Calculated properties

crystal; space group; method; remark; top optical phonon [cm-1]
SrY4S5; R-3m, No. 166; PET-OMat-S (machine-learned potential); without LO-TO splitting; 290